| Crystal | Theory | Remark | Result | experiment |
|---|---|---|---|---|
| fluorite-type PtIn2(110) on monoclinic Cu2SiS3(010) | r2SCAN+rVV10 | this method failed a lab check: work of separation | separation work 0.945 J/m² | - |
| fcc gold(100) on tetragonal praseodymium oxyiodide (001) | r2SCAN+rVV10 | this method failed a lab check: work of separation | separation work 0.437 J/m² | - |
| Re on GaAs(001) | r2SCAN with HSE06 band edges | this method failed a lab check: a barrier's change between two contacts on one III–V crystal; this method failed a lab check: a barrier's change between two nitrides or other such compounds on Si or Ge | E_c − E_F at the interface 0.754 eV; E_F − E_v at the interface 0.471 eV | Re on GaAs: Schottky barrier for electrons = 0.87 eV (film, 1e+16 carriers per cm³, MOCVD-grown GaAs, metal deposited in UHV, I-V) |
| calcium fluoride (111) (fluorite type) with a potassium(110) overlayer | r2SCAN+rVV10 | - | interfacial separation 2.74 Å | - |
| orthorhombic strontium carbonate (001) contacted by hexagonal tungsten carbide (11-20), coincidence cell 3 | r2SCAN+rVV10 with HSE06 band edges | this method failed a lab check: a barrier's change between two metals on one substrate | E_c − E_F at the interface 1.21 eV; E_F − E_v at the interface 5.20 eV | - |
| apatite Ca5P3O12F(0001) contacted by L12 ScRh3(111) | r2SCAN+rVV10 with HSE06 band edges | this method failed a lab check: a barrier's change between two metals on one substrate | E_c − E_F at the interface 3.31 eV; E_F − E_v at the interface 4.24 eV | - |
| cubic tantalum carbide (100) on tetragonal AgYTe2(001) | r2SCAN+rVV10 | this method failed a lab check: work of separation | separation work 0.686 J/m² | - |
| Ga0.5In0.5P/Al0.625In0.375As grown on GaAs(001) | HSE06 + SOC | - | ΔE_c (second layer relative to the first layer) 0.0635 eV; ΔE_v (first layer relative to the second layer) -0.289 eV; calculated energy gap of the first layer 1.94 eV; calculated energy gap of the second layer 1.72 eV | - |